Computed values

HSE06 predicts that a neutral Ge-on-Ag antisite defect (site 3 of 3) in ordered SrAg2Sn0.5Ge1.5 (P-4m2) (30-atom host supercell, chemical potentials taken from the elemental phases) (remark: doubtful: it includes the strain energy of another functional's geometry) has an E_f of 0.03 eV. MACE-MPA-0 (machine-learned potential) predicts that a neutral Ca interstitial in 6H-perovskite Ru2CaBa3O9 (30-atom host supercell, chemical potentials taken from the elemental phases) (remark: not the ground state) has an E_f of -0.90 eV. MS-B86bl gives a neutral Y-on-Te antisite (next to 4 Sr and 2 Y) in Sr4YTe5 (I4/m) (30-atom cell, from the pure elements) (remark: doubtful: it includes the strain energy of another functional's geometry) an E_f of 7.67 eV. PBEsol predicts that a neutral Mo-on-Co antisite defect in AlCo2Mo (Fm-3m) (32-atom host supercell, chemical potentials taken from the elemental phases) has an E_f of 0.42 eV. PBEsol gives a neutral Te vacancy (next to 4 Zn) in Cd4Zn4S5Te3 (P3m1) (48-atom cell, from the pure elements) an E_f of 3.03 eV. PET-OMAD-S (machine-learned potential) gives a neutral Si-on-C antisite defect (site 4 of 8) in W3Si5C8 (Cm) (32-atom host supercell, chemical potentials taken from the elemental phases) an E_f of 1.79 eV. r2SCAN predicts that a neutral Nb-on-Mo antisite (next to 6 As) in NbMo3As6 (Cm) (30-atom cell, from the pure elements) has an E_f of -0.39 eV. HSE06 predicts that a neutral O interstitial in Zn6MgO7 (Imm2) (28-atom host supercell, chemical potentials taken from the elemental phases) (remark: doubtful: it includes the strain energy of another functional's geometry) has an E_f of 1.91 eV.